Simulation summary

Task: estimate the DFT-r2SCAN result for the GaAu2MgSr (001) surface [No. 119] (top layer half a layer of Sr, then Au).
Answer: surface energy 0.99 J/m2

Q: What does DFT-r2SCAN give for the CuAs2 (10-1) surface [No. 14] (top layer Cu, then As)?
A: The surface energy is 0.66 J/m2.

Q: What does DFT-r2SCAN give for the (10-10) surface of 2H-AuAlO2 [P63/mmc] (ending in AuO2 over 2 Al)?
A: The surface energy is 1.06 J/m2.

Q: What does r2SCAN+rVV10 give for the C8H8Cu2N8 (011) surface [No. 14] (top layer N, then N2H)?
A: The surface energy is 0.50 J/m2.

Q: What does DFT-r2SCAN give for the (110) surface of Tb2Ni2Sn [P4/mbm] (ending in half a plane of Sn over Tb)?
A: The surface energy is 1.41 J/m2.

Task: estimate the DFT-r2SCAN result for the strontium metagermanate (100) surface [No. 14] (top layer O, then Sr).
Answer: surface energy 0.58 J/m2

Q: What does DFT-r2SCAN give for the ZnCa2AsN (10-1) surface [No. 11] (top layer As, then CaZn)?
A: The surface energy is 0.89 J/m2.

Task: estimate the r2SCAN+rVV10 result for the strontium zirconium selenide (101) surface [No. 62] (top layer Se, then Sr).
Answer: surface energy 0.46 J/m2